HSE06 hybrid DFT predicts that interstitial H in zinc-blende GaAs [F-43m] has a metastable transition level above valence band (0/-1) of 0.43 eV and a metastable transition level below conduction band (0/-1) of 0.92 eV. r2SCAN+rVV10 with HSE06 band edges gives an As-on-Ga antisite defect (As_Ga) in ordered GaSb0.75As0.25 [I-42m] (remark: further charges may be stable) a unpaired electrons (charge +2) of 0.00, a unpaired electrons (charge +1) of 1 and a unpaired electrons (charge 0) of 0.00. r2SCAN meta-GGA gives a (001) slab of Ca2MgPt2 [Immm] (outermost layer Ca, subsurface MgPt2) a work function of 2.42 eV. HSE06 hybrid DFT gives a (001) slab of Cs2Na3TlO4 [P2_1/c] (outermost layer Na, subsurface Na and O, from the bulk band edges) an electron affinity of 1.03 eV. r2SCAN meta-GGA predicts that the (100) surface of Ni2SnP [Pnma] (ending in Sn over Ni) has an outer atoms move out from slab middle (Sn) of -0.04 Å. r2SCAN+U predicts that a (001) slab of Ba2FeO3F [P4/nmm] (outermost layer F, subsurface Ba) has a surface energy of 0.33 J/m2. HSE06 hybrid DFT predicts that B on Si's site next to In on Si's site in diamond cubic Si [Fd-3m] has a transition level above valence band (0/-1) of 0.22 eV, a transition level below conduction band (0/-1) of 0.92 eV, a transition level above valence band (-1/-2) of 0.60 eV and a transition level below conduction band (-1/-2) of 0.54 eV. HSE06 hybrid DFT gives the (001) surface of BaSrMnSe3 [Pnma] (ending in Sr over Se, from the bulk band edges) an electron affinity of 2.34 eV.